ωB97X-D3(BJ) gives gaseous PdBr (name: palladium monobromide) a Pd-Br distance of 2.367 Å.